Calculated properties

| Compound | Symmetry | System | Method | Result |
|---|---|---|---|---|
| AlN | P63mc | cleavage through a sheet of Fe on Al sites in the (10-10) plane, wurtzite structure, 1.62 Fe per nm² or 1 per 4 primitive cells of the plane, neutral cell, cut between atomic planes 1.79 Å apart, with Al and N outermost on both sides, with Fe in the crystal before cleaving | r2SCAN meta-GGA | net Bader charge of iron 1.51 e; nearest Fe–N separation 1.956 angstrom; Fe site moment, m(Fe) 3.88 μ_B; expansion perpendicular to the sheet 0.02 angstrom |
| NiSi2 | #225 | one extra Fe atom, Ni-site kick-out, with the displaced Ni kept in the cell | r2SCAN meta-GGA | net Bader charge of iron -0.75 e; Fe site moment, m(Fe) 0 μ_B; relaxation volume 1.4 Å³; nearest Fe–Si separation 2.30 angstrom; nearest Fe–Ni separation 2.78 angstrom |
| WN | #221 | iron atom occupying a tungsten lattice site (FeW) | r2SCAN meta-GGA | net Bader charge of iron 0.97 e; Fe site moment, m(Fe) 2.94 μ_B; relaxation volume -2.4 Å³; nearest Fe–N separation 2.05 angstrom |
| Mo2C | Pbcn | Fe migration by the interstitial mechanism, axes a < c < b | r2SCAN meta-GGA | Bader atomic charge of iron in the transition-state configuration 0.07 e; magnetic moment of Fe at the transition state 0 μ_B; transition-state relaxation volume 13.5 Å³; shortest Fe–C separation in the transition-state geometry 1.97 angstrom; shortest Fe–Mo separation in the transition-state geometry 2.18 angstrom |
| W | Pm-3n | Fe migration by the interstitial mechanism | r2SCAN meta-GGA | Bader charge of Fe in the lowest-energy configuration -0.74 e; magnetic moment of the iron atom in the minimum-energy configuration 0.77 μ_B; relaxation volume in the lowest-energy state 15.0 Å³; minimum Fe-W distance in the ground state 2.20 angstrom |
| TiB2 | P6/mmm | interstitial Fe | r2SCAN meta-GGA | net Bader charge of iron -0.24 e; Fe site moment, m(Fe) 0 μ_B; relaxation volume 15.8 Å³; nearest Fe–Ti separation 1.85 angstrom; nearest Fe–B separation 1.91 angstrom |
| IrSi | #62 | vacancy-assisted iron migration, replacing iridium, paired with an iridium vacancy, b the shortest and c the longest axis | r2SCAN meta-GGA | Bader atomic charge of iron in the transition-state configuration 0.20 e; magnetic moment of Fe at the transition state 2.06 μ_B; transition-state relaxation volume -0.7 Å³; shortest Fe–Si separation in the transition-state geometry 2.32 angstrom; shortest Fe–Ir separation in the transition-state geometry 2.58 angstrom |
| TaSi2 | P6222 | Fe migration by the interstitial mechanism | r2SCAN meta-GGA | Bader atomic charge of iron in the transition-state configuration -0.68 e; magnetic moment of Fe at the transition state 1.72 μ_B; transition-state relaxation volume 16.2 Å³; shortest Fe–Si separation in the transition-state geometry 2.08 angstrom; shortest Fe–Ta separation in the transition-state geometry 2.37 angstrom |